Computed values

We ran PBEsol+U on Sr2MoNbO6 (P4/mmm, No. 123) and found that its DOS near EF (about ±0.2 eV) is 0.225 states/eV per atom.